DFT results

| Crystal | Symmetry | experimental value | Method | r2SCAN refractive index | r²SCAN-calculated refractive index anisotropy Δn |
|---|---|---|---|---|---|
| GaN | P3m1 | GaN (hexagonal, P63mc): refractive index = 2.33 (at 1240 nm, at 1 eV) | r2SCAN, on the structure from r2SCANh, of the electrons alone, at long wavelengths | 2.329 | 0.018 |